Computed values

PBE run on zinc blende aluminum arsenide, -3% biaxial strain in the (001) plane, other dimensions held finished: strain energy = 21.85 meV atom⁻¹, average in-plane stress (tensile positive) = -5.224 GPa
PBEsol run on MnFe2Co (Cmmm), +4.5% biaxial strain in the (100) plane, other dimensions held (remark: doubtful) finished: strain energy = 59.67 meV atom⁻¹
PET-OMat-S+D3(BJ) (machine-learned potential) run on ordered ZrBr2.5Cl1.5 (P1), -1.2% biaxial strain in the (010) plane finished: strain energy = 0.961 meV atom⁻¹, average in-plane stress (tensile positive) = -0.432 GPa
MACE-MPA-0 (machine-learned potential) run on WCr3O8 (Pm), -1.5% biaxial strain in the (001) plane, other dimensions held finished: strain energy = 4.466 meV atom⁻¹, average in-plane stress (tensile positive) = -4.269 GPa
PET-OMat-S (machine-learned potential) run on Pb3SnTi2O9 (Pmm2), +1.2% biaxial strain in the (010) plane finished: strain energy = 1.358 meV atom⁻¹, average in-plane stress (tensile positive) = 1.183 GPa
CHGNet 0.3.0 (machine-learned potential) run on cubic indium(III) arsenide (F-43m), +2.4% biaxial strain in the (111) plane finished: strain energy = 3.590 meV atom⁻¹, average in-plane stress (tensile positive) = 0.709 GPa
PBEsol run on barium antimonate (P-31m), -3.6% biaxial strain in the (11-20) plane finished: strain energy = 19.34 meV atom⁻¹, average in-plane stress (tensile positive) = -5.330 GPa
PET-OMAD-S (machine-learned potential) run on Sn2Pt2S7Se (Cm), -1% uniaxial strain along [010] finished: strain energy = 0.477 meV atom⁻¹, longitudinal stress in uniaxial tension (+) or compression (−) = -0.664 GPa
PET-OMat-S (machine-learned potential) run on rutile VO2 (P42/mnm), -2.4% biaxial strain in the (110) plane (remark: doubtful: it relaxed to a cell whose proportions differ from the given one's by over 8%) finished: strain energy = 21.18 meV atom⁻¹, average in-plane stress (tensile positive) = -14.44 GPa
LDA run on α-molybdenum(VI) oxide (Pnma), -1% uniaxial strain along [100] finished: strain energy = 0.177 meV atom⁻¹, longitudinal stress in uniaxial tension (+) or compression (−) = -0.472 GPa
LDA run on ScInAlN3 (P3m1), -2.25% biaxial strain in the (10-10) plane, other dimensions held (remark: doubtful) finished: strain energy = 19.73 meV atom⁻¹
PBE+D3(BJ) run on GeBi2I2 (R-3m), -1.2% biaxial strain in the (0001) plane finished: strain energy = 2.239 meV atom⁻¹, average in-plane stress (tensile positive) = -0.858 GPa
PBE run on Cd4SSeTe2 (R3m), +1.5% biaxial strain in the (0001) plane finished: strain energy = 2.789 meV atom⁻¹, average in-plane stress (tensile positive) = 1.049 GPa
PBE run on CdZn3O4 (Pm), -3% biaxial strain in the (001) plane finished: strain energy = 11.30 meV atom⁻¹, average in-plane stress (tensile positive) = -4.337 GPa
MACE-MPA-0 (machine-learned potential) run on Ruddlesden-Popper Sr2HfO4, +0.8% biaxial strain in the (100) plane finished: strain energy = 1.701 meV atom⁻¹, average in-plane stress (tensile positive) = 2.160 GPa
PBEsol run on Ta2NbW2C5 (R-3m), +1.5% biaxial strain in the (0001) plane finished: strain energy = 9.216 meV atom⁻¹, average in-plane stress (tensile positive) = 9.165 GPa
PET-OMAD-S (machine-learned potential) run on TiMo3C4 (C2/m), -1% biaxial strain in the (001) plane finished: strain energy = 3.778 meV atom⁻¹, average in-plane stress (tensile positive) = -6.059 GPa
MACE-MPA-0 (machine-learned potential) run on Hf2ZrGeO8 (P2/m), -1% biaxial strain in the (001) plane finished: strain energy = 2.037 meV atom⁻¹, average in-plane stress (tensile positive) = -2.692 GPa
PBE run on Ru3Rh2Al5 (P4/mmm), -1% biaxial strain in the (100) plane (remark: doubtful: it includes the strain energy of another functional's geometry) finished: strain energy = 10.38 meV atom⁻¹
PET-OMat-S (machine-learned potential) run on Li4SrSe2I2 (P4/mmm), +3% shear strain between [001] and [100] finished: strain energy = 0.640 meV atom⁻¹, tangential stress = 0.246 GPa
RPBE run on Cd2Hg2SeTe3 (Cm), +3.38% shear strain between [100] and [010] finished: strain energy = 1.292 meV atom⁻¹, tangential stress = 0.338 GPa
PBEsol run on sodium nitride (P6/mmm), +2.25% shear strain between [0001] and [1-100] finished: strain energy = 0.309 meV atom⁻¹, tangential stress = 0.218 GPa
PBE+D3(BJ) run on β-tridymite silicon dioxide, -1% biaxial strain in the (11-20) plane finished: strain energy = 2.310 meV atom⁻¹, average in-plane stress (tensile positive) = -2.122 GPa
SevenNet-0 (machine-learned potential) run on LiGaW2O8 (P2/c), +1.5% shear strain between [001] and [010] finished: strain energy = 0.506 meV atom⁻¹, tangential stress = 0.958 GPa